formula	space group	functional	calculated E<sub>g</sub> [eV]
GePb<sub>10</sub>C<sub>3</sub>	R3m, rhombohedral	rev-vdW-DF2	0.0